In4PAsSb2 (space group Cm), Si_{Sb} defect (site 2 of 2), +3% biaxial strain in the (001) plane (indexed on the ordered cell), 25% Si doping
functional: GGA-PBEsol
density of states within about 0.4 eV of the Fermi energy: 0.175 states/eV per atom

chalcopyrite AgInS2 (space group I-42d), (110) surface, 4.2 Å film
functional: HSE06@PBE
valence band maximum below the vacuum level: 6.89 eV

GaInPSb (space group Cm)
functional: PBE+D3
density of states within about 0.4 eV of the Fermi energy: 0.092 states/eV per atom

ordered Ge0.25Si0.75 (space group Fmm2), (100) face, 7.8 Å thick hydrogen-passivated film
functional: DFT-LDA
calculated band-gap energy: 1.29 eV

ZnAs (space group Pbca), (100) surface, 8.6 Å film
functional: SCAN
valence band maximum below the vacuum level: 5.26 eV

c-BN, (110) face, film 7.7 angstroms in thickness
functional: PET-OMat-S (machine-learned potential)
surface formation energy: 2.80 J m⁻²

In (space group Im-3m), Ag substituting for In, 1 in 32
functional: r²SCAN
remark: doubtful
density of states within about 0.4 eV of the Fermi energy: 0.461 states/eV per atom

NiPtGeSi (space group Pmn21)
functional: GGA-PBE
remark: doubtful: it includes the strain energy of another functional's geometry
ΔHf: -0.43 eV atom⁻¹

MnFePtNi5 (space group Pmm2), Cu substituting for Pt (next to 4 Mn, 6 Ni and 2 Pt), 1 in 4
functional: r²SCAN
density of states within about 0.4 eV of the Fermi energy: 0.506 states/eV per atom
degree of spin polarisation around EF: -40.12 %
total magnetic moment per cell: 42.45 μB
maximum local spin moment: 3.651 μB

NbTaSc2N4O2 (space group Amm2)
functional: GGA-PBE
cell volume per atom: 16.5 Å³/atom

2H-GaCuO2, (10-10) face, film 7.6 angstroms in thickness
functional: B3LYP+D4
electron affinity χ: 3.31 eV

Si12ON15 (space group P1)
functional: GGA-PBE
lattice parameter along the a axis: 5.716 Å
unit-cell parameter b: 7.819 Å
lattice parameter c: 7.826 Å